DFT results

compound & space group & method & remark & result \\
\hline
Mo$_{11}$V & Immm & PET-MAD-S 1.6 (machine-learned potential) & - & VRH shear modulus G 101.2 GPa; VRH-averaged elastic modulus E 254.3 GPa; isotropic Poisson ratio (VRH) 0.257; longitudinal wave speed c$_L$ in a polycrystal 5.602 km s⁻¹; isotropic aggregate V$_S$ 3.205 km s⁻¹; Debye temperature from elastic wave velocities 424.8 K \\
AgScRbCsF$_6$ & R3 & SevenNet-l3i5 (machine-learned potential) & - & VRH shear modulus G 13.01 GPa; VRH-averaged elastic modulus E 35.34 GPa; maximum zone-centre vibrational frequency of the computational cell 495.2 cm^-1; isotropic Poisson ratio (VRH) 0.359; longitudinal wave speed c$_L$ in a polycrystal 3.690 km s⁻¹; isotropic aggregate V$_S$ 1.732 km s⁻¹ \\
ordered Sn$_{0.25}$Ge$_{0.75}$Se$_{0.75}$Te$_{0.25}$ & R3m & GGA-PBEsol & - & VRH shear modulus G 29.46 GPa; VRH-averaged elastic modulus E 72.93 GPa; elastic stiffness coefficient c$_{11}$ 104.3 GPa; elastic stiffness coefficient c$_{12}$ 23.16 GPa; elastic stiffness coefficient c$_{13}$ 30.03 GPa \\
chalcopyrite zinc germanium phosphide & - & r²SCAN & - & VRH shear modulus G 55.36 GPa; VRH-averaged elastic modulus E 136.3 GPa; elastic stiffness coefficient c$_{11}$ 135.6 GPa; elastic stiffness coefficient c$_{12}$ 57.43 GPa; elastic stiffness coefficient c$_{13}$ 59.51 GPa; elastic stiffness coefficient c$_{33}$ 135.5 GPa \\
AgCo$_3$ & P$\bar{6}$m2 & EAM (force field) & - & VRH shear modulus G 51.39 GPa; VRH-averaged elastic modulus E 138.8 GPa; elastic stiffness coefficient c$_{11}$ 224.0 GPa; elastic stiffness coefficient c$_{12}$ 133.2 GPa; elastic stiffness coefficient c$_{13}$ 105.1 GPa; elastic stiffness coefficient c$_{33}$ 257.7 GPa \\
AlMg$_2$NaSe$_4$ & I$\bar{4}$2m & PET-MAD-S 1.6 (machine-learned potential) & - & VRH shear modulus G 15.01 GPa; VRH-averaged elastic modulus E 40.25 GPa; elastic stiffness coefficient c$_{11}$ 64.15 GPa; elastic stiffness coefficient c$_{12}$ 32.89 GPa; elastic stiffness coefficient c$_{13}$ 37.43 GPa; elastic stiffness coefficient c$_{33}$ 43.44 GPa \\
Sc$_3$NO$_3$ & P2$_1$/m & MACE-MPA-0 (machine-learned potential) & - & VRH shear modulus G 84.46 GPa; VRH-averaged elastic modulus E 215.5 GPa; isotropic Poisson ratio (VRH) 0.276; longitudinal wave speed c$_L$ in a polycrystal 8.273 km s⁻¹; isotropic aggregate V$_S$ 4.605 km s⁻¹; Debye temperature from elastic wave velocities 672.0 K \\
CrTe$_2$I & C2/m & MACE-MPA-0+D3(BJ) (machine-learned potential) & doubtful: it relaxed to a cell whose proportions differ from the given one's by over 8% & VRH shear modulus G 14.61 GPa; VRH-averaged elastic modulus E 36.45 GPa; isotropic Poisson ratio (VRH) 0.247 \\
In2Al3GaAs4Sb2 & P1 & PET-OMAD-S (machine-learned potential) & - & VRH shear modulus G 28.53 GPa; VRH-averaged elastic modulus E 73.14 GPa; maximum zone-centre vibrational frequency of the computational cell 342.4 cm^-1; mixing enthalpy with respect to Cm InAl$_2$As$_2$Sb and Cm InGa$_2$As$_2$Sb -2.197 meV atom⁻¹; isotropic Poisson ratio (VRH) 0.282; hardness (Vickers, empirical estimate) 4.309 GPa \\
ordered W$_{0.75}$Mo$_{0.25}$Ge$_{0.5}$Si$_{1.5}$ & C2/m & SevenNet-0 (machine-learned potential) & - & VRH shear modulus G 55.20 GPa; VRH-averaged elastic modulus E 151.4 GPa; isotropic Poisson ratio (VRH) 0.371 \\
Al$_4$Cu$_5$Ni & P3m1 & PET-OMat-S (machine-learned potential) & - & VRH shear modulus G 30.11 GPa; VRH-averaged elastic modulus E 82.86 GPa; elastic stiffness coefficient c$_{11}$ 176.9 GPa; elastic stiffness coefficient c$_{12}$ 98.09 GPa; elastic stiffness coefficient c$_{13}$ 71.93 GPa; elastic stiffness coefficient c$_{33}$ 167.0 GPa \\
ordered Sc$_{0.5}$Al$_{0.25}$In$_{0.25}$N & Pm & GGA-PBEsol & - & VRH shear modulus G 49.70 GPa; VRH-averaged elastic modulus E 134.4 GPa; maximum zone-centre vibrational frequency of the computational cell 655.1 cm^-1; mixing enthalpy with respect to Pmc21 ScInN$_2$ and Pmc21 ScAlN$_2$ 37.29 meV atom⁻¹; isotropic Poisson ratio (VRH) 0.352; longitudinal wave speed c$_L$ in a polycrystal 6.995 km s⁻¹ \\
Co11Pb3Si2 & P4/mmm & SevenNet-0 (machine-learned potential) & - & VRH shear modulus G 40.35 GPa; VRH-averaged elastic modulus E 110.7 GPa; maximum zone-centre vibrational frequency of the computational cell 362.6 cm^-1; isotropic Poisson ratio (VRH) 0.371 \\
AgBC$_4$N$_4$ (silver tetracyanoborate) & P$\bar{4}$3m & GGA-PBEsol & - & VRH shear modulus G 4.31 GPa; VRH-averaged elastic modulus E 12.51 GPa; elastic stiffness coefficient c$_{11}$ 45.68 GPa; elastic stiffness coefficient c$_{12}$ 40.87 GPa; elastic stiffness coefficient c$_{44}$ 6.37 GPa; isotropic Poisson ratio (VRH) 0.451 \\
AgCuSi$_4$P$_6$ & Cm & r²SCAN & - & VRH shear modulus G 53.24 GPa; VRH-averaged elastic modulus E 135.5 GPa; mixing enthalpy with respect to Imm2 CuSi$_2$P$_3$ and Imm2 AgSi$_2$P$_3$ 9.713 meV atom⁻¹; isotropic Poisson ratio (VRH) 0.272; longitudinal wave speed c$_L$ in a polycrystal 6.982 km s⁻¹; isotropic aggregate V$_S$ 3.905 km s⁻¹ \\
ordered Y$_3$GaSe$_{0.5}$S$_{5.5}$ & Cm & MACE-MPA-0 (machine-learned potential) & - & VRH shear modulus G 28.87 GPa; VRH-averaged elastic modulus E 74.97 GPa; maximum zone-centre vibrational frequency of the computational cell 345.2 cm^-1; mixing enthalpy with respect to Cmc21 Y$_3$GaS$_6$ and Cmc21 Y$_3$GaSe$_6$ -1.959 meV atom⁻¹; isotropic Poisson ratio (VRH) 0.298; longitudinal wave speed c$_L$ in a polycrystal 5.064 km s⁻¹ \\